Simulation summary

CsNbO2F2 in P4/mmm, no. 123 was studied in DD-r2SCANH with spin-orbit coupling, where its smallest vertical gap relative to the band gap E_g, both from DD-r2SCANH equals 0.99 eV.
Within HSE06+D3, yttrium tribromide (YBr3) in R-3, no. 148 is found to have a net spin moment of 0.00 μB/atom.
LiZn2O(BO3) in Pc, no. 7 was studied in r²SCAN, where its calculated density equals 4.29 g/cm^3, its energy relative to competing phases equals 47 meV atom⁻¹ and its cohesive energy equals 4.81 eV/atom.
RaAgAu in P-6m2, no. 187 was studied in PBEsol with the coupling to phonons, with spin-orbit coupling, where its linear specific heat coefficient including spin-orbit effects equals 2.68 mJ/(mol K²).
Within r²SCAN, K6PdTe2 in P-62m, no. 189 is found to have an ε_∞ of 4.60.
Within r2SCAN+rVV10, Tl4HfTe4 in R-3, no. 148 is found to have a cell volume per atom of 32.6 A^3/atom.
NaNbN2 in Pnma was studied in r2SCAN+rVV10, where its calculated density equals 4.46 g/cm^3 and its cohesive energy equals 5.34 eV/atom.
HfReTc in Imma, no. 74 was studied in r²SCAN, where its cell volume per atom equals 16.9 A^3/atom.
LiGaGe-type lithium zinc antimonide was studied in r²SCAN, where its cell volume per atom equals 20.2 A^3/atom.
ordered CrSeI0.5Br0.5 in Ama2, no. 40 was studied in r2SCAN+rVV10, where its site magnetic moment (max.) equals 2.96 μ_B, its magnetic polarization J equals 0.47 T and its lowest energy among non-FM spin configurations, referenced to FM equals 4.1 meV per magnetic atom.
Na2BaAg2Se3 in P-4m2, no. 115 was studied in r2SCAN+rVV10, where its calculated density equals 5.38 g/cm^3, its energy relative to competing phases equals 91 meV atom⁻¹ and its cohesive energy equals 3.42 eV/atom.
Within derived from a calculation of effective masses (r2SCAN on HSE06+D3's structure, without spin-orbit coupling), HfSeS in R3m, no. 160 is found to have an average in-plane hole effective mass (r2SCAN) of 0.33 m₀.